Computed values

gas-phase electron-impact dissociative ionization e + TeOF4 → TeOF3⁺ + F + 2e by CCSD(T)//ωB97X-D3(BJ) (remark: not checked against measurements; a ground state's spin is unsure) → thermodynamic energy threshold E_thr at 0 K 14.42 eV
dissociation of an isolated BClI molecule into BI and Cl⁻ upon capture of a free electron by PBE0-D3(BJ)//ωB97X-D3(BJ) (remark: not checked against measurements) → thermodynamic energy threshold E_thr at 0 K 0.48 eV
gas-phase dissociative electron attachment e⁻ + MoCpMe2 → MoCpMe⁻ + CH3 by ωB97M-V//ωB97X-D3(BJ) (remark: not checked against measurements; a ground state's spin is unsure) → thermodynamic energy threshold E_thr at 0 K 1.84 eV
gas-phase dissociative ionization e⁻ + Ge(O)Me2 → GeMe2 + O⁺ + 2 e⁻ by PBE0-D3(BJ)//ωB97X-D3(BJ) (remark: not checked against measurements; a structure keeps a stray imaginary mode) → thermodynamic energy threshold E_thr at 0 K 18.51 eV
the gas-phase ion-pair formation e⁻ + ReO3F → ReO2F⁺ + O⁻ + e⁻ by PBE0-D3(BJ)//ωB97X-D3(BJ) (remark: not checked against measurements) → thermodynamic energy threshold E_thr at 0 K 14.66 eV
e + Mo(NH2)2 → NH2 + Mo(NH2)+ + 2e (dissociative ionization, gas phase) by PBE0-D3(BJ)//ωB97X-D3(BJ) (remark: not checked against measurements) → thermodynamic energy threshold E_thr at 0 K 10.30 eV
gas-phase EI fragmentation pathway MoCl3Br + e⁻ → MoCl3 + Br⁺ + 2e⁻ by r2SCAN-D4//ωB97X-D3(BJ) (remark: not checked against measurements) → thermodynamic energy threshold E_thr at 0 K 14.90 eV
gas-phase dissociative electron attachment e⁻ + MoMeF → MoF⁻ + CH3 by PBE0-D3(BJ)//ωB97X-D3(BJ) (remark: not checked against measurements; a ground state's spin is unsure) → thermodynamic energy threshold E_thr at 0 K 1.76 eV
electron ionization of gaseous SiCl(NH2)3 with neutral loss of SiCl(NH2)2 to leave NH2⁺ and 2 free electrons by B2GP-PLYP-D3(BJ)//ωB97X-D3(BJ) (remark: not checked against measurements) → thermodynamic energy threshold E_thr at 0 K 15.79 eV
the gas-phase ion-pair formation e⁻ + AsCl2(NHMe) → AsCl2⁻ + NHMe⁺ (rearranged) + e⁻ by ωB97M-V//ωB97X-D3(BJ) (remark: not checked against measurements; a ground state's spin is unsure) → thermodynamic energy threshold E_thr at 0 K 6.95 eV
gas-phase dissociative ionization e⁻ + Ga(dmae) → Ga + dmae⁺ (rearranged) + 2 e⁻, dmae: 2-dimethylaminoethoxo by B2GP-PLYP-D3(BJ)//ωB97X-D3(BJ) (remark: not checked against measurements) → thermodynamic energy threshold E_thr at 0 K 9.34 eV
electron-attachment-induced fragmentation of vapor-phase MgCl(NH2) into Mg(NH2)⁻ and neutral Cl by B2GP-PLYP-D3(BJ)//ωB97X-D3(BJ) (remark: not checked against measurements) → thermodynamic energy threshold E_thr at 0 K 3.83 eV
the gas-phase ion-pair formation e⁻ + CF3C≡CF → CF3⁺ + C2F⁻ + e⁻, parent molecule: tetrafluoropropyne by B2GP-PLYP-D3(BJ)//ωB97X-D3(BJ) (remark: not checked against measurements) → thermodynamic energy threshold E_thr at 0 K 11.25 eV
the gas-phase dissociative ionization e⁻ + ZnMe(GeH3) → Zn(GeH3) + CH3⁺ + 2 e⁻ by CCSD(T)//ωB97X-D3(BJ) (remark: not checked against measurements) → thermodynamic energy threshold E_thr at 0 K 12.89 eV
gas-phase DEA channel RhF2(NH2) + e⁻ → RhF2⁻ + NH2 by PBE0-D3(BJ)//ωB97X-D3(BJ) (remark: not checked against measurements; a ground state's spin is unsure) → thermodynamic energy threshold E_thr at 0 K -0.54 eV
gas-phase dissociative ionization e⁻ + AlMe3(NCMe) → AlMe3⁺ + MeCN + 2 e⁻, NCMe: acetonitrile by B2GP-PLYP-D3(BJ)//ωB97X-D3(BJ) (remark: not checked against measurements) → thermodynamic energy threshold E_thr at 0 K 9.58 eV
gas-phase dissociative electron attachment e⁻ + GaCl2(NHtBu) → GaCl(NHtBu) + Cl⁻ by ωB97M-V//ωB97X-D3(BJ) (remark: not checked against measurements) → thermodynamic energy threshold E_thr at 0 K 0.76 eV
electron-induced heterolytic cleavage SF5 → SF4⁺ + F⁻ in the gas phase by B2GP-PLYP-D3(BJ)//ωB97X-D3(BJ) (remark: not checked against measurements) → thermodynamic energy threshold E_thr at 0 K 9.97 eV
gas-phase reaction e + Hf(SH)4 → Hf(SH)3⁻ + SH (dissociative attachment, rearranged anion) by PBE0-D3(BJ)//ωB97X-D3(BJ) (remark: not checked against measurements) → thermodynamic energy threshold E_thr at 0 K 0.67 eV
gas-phase dissociative electron attachment e⁻ + Li(Me-amd) → Li + Me-amd⁻, Me-amd: N,N'-dimethylacetamidinato by PBE0-D3(BJ)//ωB97X-D3(BJ) (remark: not checked against measurements) → thermodynamic energy threshold E_thr at 0 K 1.99 eV
gas-phase electron-impact dissociative ionization e + MnOBr → MnO⁺ + Br + 2e by B2GP-PLYP-D3(BJ)//ωB97X-D3(BJ) (remark: not checked against measurements) → thermodynamic energy threshold E_thr at 0 K 11.72 eV
gas-phase ion-pair formation e⁻ + GaCl(OEt) → Ga(OEt)⁺ + Cl⁻ + e⁻ by B2GP-PLYP-D3(BJ)//ωB97X-D3(BJ) (remark: not checked against measurements) → thermodynamic energy threshold E_thr at 0 K 7.60 eV
gas-phase dipolar dissociation e⁻ + GaH2(NH3) → GaH2⁻ + NH3⁺ + e⁻ by r2SCAN-D4//ωB97X-D3(BJ) (remark: not checked against measurements) → thermodynamic energy threshold E_thr at 0 K 9.59 eV
electron-attachment-induced fragmentation of vapor-phase HfF2(NH2) into HfF(NH2)⁻ and neutral F by ωB97M-V//ωB97X-D3(BJ) (remark: not checked against measurements) → thermodynamic energy threshold E_thr at 0 K 6.30 eV